Q: What does TASK on r2SCAN geometries give for cadmium-doped c-BN (F-43m) (Cd on 3.12% of B sites, 2.7×10²¹ Cd atoms per cm³) (periodic array of neutral dopants, at the undoped r2SCAN lattice, no spin-orbit coupling) (remark: not checked against measurements; the valence band edge is ill-defined)?
A: The calculated mean energy of the lowest minority-spin impurity band in the gap above the valence band edge is 0.27 eV, the calculated EIB,bottom − EV for the lowest minority-spin impurity band in the gap is 0.06 eV, the calculated minority-spin lowest impurity band in the gap, top above the valence band maximum is 0.88 eV, the electron filling of the lowest-energy minority-spin impurity band in the bandgap is 98 %, the Cd-projected weight of the lowest spin-minority gap impurity band is 24 % and the weight of the lowest minority-spin in-gap impurity band on the atoms neighboring Cd is 46 %.

Q: What does HSE06 on r2SCAN geometries give for Mg-doped Si (Fd-3m, 3.12 at.% substitutional Mg, 1.5×10²¹ cm⁻³) (periodic array of neutral dopants, at the undoped r2SCAN lattice, no spin-orbit coupling) (remark: not checked against measurements; its carriers are neither clearly free nor bound; the valence band edge is ill-defined)?
A: The calculated mean energy of the lowest minority-spin impurity band in the gap above the valence band edge is 0.15 eV, the calculated EIB,bottom − EV for the lowest minority-spin impurity band in the gap is -0.13 eV, the calculated minority-spin lowest impurity band in the gap, top above the valence band maximum is 0.90 eV, the electron filling of the lowest-energy minority-spin impurity band in the bandgap is 75 %, the Mg-projected weight of the lowest spin-minority gap impurity band is 7 % and the weight of the lowest minority-spin in-gap impurity band on the atoms neighboring Mg is 44 %.

Task: estimate the HSE06 on r2SCAN geometries result for the 4H polytype of SiC (P6₃mc) with oxygen substituted for 2.78% of its silicon atoms (1.3×10²¹ dopants per cm³) (periodic array of neutral dopants, site beside 4 C (hexagonal), at the undoped r2SCAN lattice, site symmetry m, no spin-orbit coupling) (remark: not checked against measurements; another form is close in energy, and other methods may prefer it).
Answer: calculated mean energy of the lowest minority-spin impurity band in the gap above the valence band edge 2.20 eV, calculated EIB,bottom − EV for the lowest minority-spin impurity band in the gap 1.74 eV, calculated minority-spin lowest impurity band in the gap, top above the valence band maximum 2.50 eV, electron filling of the lowest-energy minority-spin impurity band in the bandgap 0.0 %, O-projected weight of the lowest spin-minority gap impurity band 10 % and weight of the lowest minority-spin in-gap impurity band on the atoms neighboring O 47 %

Q: What does HSE06 on r2SCAN geometries give for cubic SiC (3C, F-43m) with 6.25% of the silicon atoms replaced by zinc (3.0×10²¹ cm⁻³) (periodic array of neutral dopants, at the undoped r2SCAN lattice, no spin-orbit coupling) (remark: not checked against measurements; its carriers are neither clearly free nor bound; the valence band edge is ill-defined)?
A: The calculated mean energy of the lowest minority-spin impurity band in the gap above the valence band edge is 0.43 eV, the calculated EIB,bottom − EV for the lowest minority-spin impurity band in the gap is 0.22 eV, the calculated minority-spin lowest impurity band in the gap, top above the valence band maximum is 1.08 eV, the electron filling of the lowest-energy minority-spin impurity band in the bandgap is 80 %, the Zn-projected weight of the lowest spin-minority gap impurity band is 18 % and the weight of the lowest minority-spin in-gap impurity band on the atoms neighboring Zn is 45 %.

Q: What does TASK on r2SCAN geometries give for heavily tellurium-doped AlN (P63mc, 6.25% of the nitrogen replaced, 3.0×10²¹ dopant atoms/cm³) (periodic array of neutral dopants, at the undoped r2SCAN lattice, no spin-orbit coupling) (remark: not checked against measurements; the structure may be peculiar to so small a cell)?
A: The calculated mean energy of the lowest minority-spin impurity band in the gap above the valence band edge is 0.30 eV, the calculated EIB,bottom − EV for the lowest minority-spin impurity band in the gap is -0.07 eV, the calculated minority-spin lowest impurity band in the gap, top above the valence band maximum is 1.43 eV, the electron filling of the lowest-energy minority-spin impurity band in the bandgap is 100 %, the Te-projected weight of the lowest spin-minority gap impurity band is 43 % and the weight of the lowest minority-spin in-gap impurity band on the atoms neighboring Te is 8 %.

Q: What does HSE06 on r2SCAN geometries give for 4H-SiC (P63mc) with Zn on 2.78% of the C sites (1.3×10²¹ cm⁻³) (periodic array of neutral dopants, site beside 4 Si (hexagonal), at the undoped r2SCAN lattice, site symmetry 3m, no spin-orbit coupling) (remark: not checked against measurements; another form is close in energy, and other methods may prefer it)?
A: The calculated mean energy of the lowest minority-spin impurity band in the gap above the valence band edge is 1.51 eV, the calculated EIB,bottom − EV for the lowest minority-spin impurity band in the gap is 1.36 eV, the calculated minority-spin lowest impurity band in the gap, top above the valence band maximum is 1.53 eV, the electron filling of the lowest-energy minority-spin impurity band in the bandgap is 100 %, the Zn-projected weight of the lowest spin-minority gap impurity band is 28 % and the weight of the lowest minority-spin in-gap impurity band on the atoms neighboring Zn is 31 %.